- Rb3WO3F3 in R3, P substituting for O, 1 in 9: PBEsol net spin moment of the cell 1 μB, largest spin moment on one atom 0.454 μB
- Ga12Mn in Im-3, No. 204, Cu_Mn defect, on 1 of 4 sublattice sites: r²SCAN (remark: doubtful: two programs disagree under PBEsol) net spin moment of the cell 8.876 μB, largest spin moment on one atom 3.475 μB